compound; space group; theory; mean density of states in a window of roughly ±0.2 eV centred on EF [states/eV per atom]; mean Fermi velocity ⟨vF⟩ [10⁵ m/s]
tetragonal LiPb; P4/mmm; WC; 0.345; 13.39